| formula | space group | case | method | tensile surface stress averaged over directions [N/m] |
|---|---|---|---|---|
| Ba4GaO | P21/m | (101) surface, ending in Ba over Ba and Ga | r2SCAN | 0.5 |
| Zr6FeZn2 | P-62m | (10-10) surface, ending in Zr over Zn | r2SCAN | 0.6 |
| LiBeP | P4/nmm | (101) surface, ending in Li over Be | r2SCAN | 0.6 |
| (110) Si₇C surface | P4̄3m, No. 215 | outermost layer a half-occupied layer of Si, subsurface Si | r2SCAN | 5.0 |
| (101̄0) PdMnSi surface | P6̄2m, No. 189 | outermost layer Mn, subsurface Si | r2SCAN | 1.2 |
| AgAu3Zn2 | Cmmm | (100) surface, ending in AgAu3Zn2 over AgAu3Zn2 | r2SCAN | 2.7 |
| (001) Al₂Au₃Sr surface | Pnma, No. 62 | outermost layer Sr (out of SrAu), subsurface Au (out of SrAu) and 2 Al | r2SCAN | 0.3 |
| (101̄) Ti₃K₄S₁₄ surface | C2/c, No. 15 | outermost layer S, subsurface K | r2SCAN | 0.2 |
| (0001) Ta₂Ba₃O₈ surface | R3̄m, No. 166 | outermost layer Ba, subsurface 3 O | r2SCAN | 0.8 |
| (100) P₂S₇ surface | P2₁/c, No. 14 | outermost layer S, subsurface S | r2SCAN+rVV10 | 0.0 |
| (0001) Hg surface | P6/mmm, No. 191 | outermost layer a half-occupied layer of Hg, subsurface 2 Hg | r2SCAN | 0.2 |
| (100) AlAuV surface | P4/nmm, No. 129 | outermost layer a half-occupied layer of AlAuV, subsurface AlAuV | r2SCAN | 1.2 |